r2SCAN gives monoclinic Ba7Pd5 (space group C2/m, no. 12) a Ba 5d projected DOS at the Fermi level (states/eV per Ba atom) of 0.56 and a Pd 4d projected DOS at the Fermi level (states/eV per Pd atom) of 0.044.